MgGeN2 (P3m1), Al substituting for Ge, 1 in 9 / DFT (LDA) (remark: doubtful: it includes the strain energy of another functional's geometry) / substitution energy: -1.58 eV
trigonal Ga4Se3S (P3m1), substitutional Al on the Ga site (site 1 of 4), substituted fraction x = 1/16 / DFT (LDA) (remark: doubtful: it includes the strain energy of another functional's geometry) / substitution energy: -0.37 eV
tetragonal PbSiGe2 (P-4m2), substitutional Bi on the Ge site, substituted fraction x = 1/16 / DFT-PBEsol / substitution energy: 0.74 eV
rhombohedral GaIn3O6 (R3), substitutional Sn on the In site (site 3 of 3), substituted fraction x = 1/12 / AM05 (remark: doubtful: it includes the strain energy of another functional's geometry) / substitution energy: 0.50 eV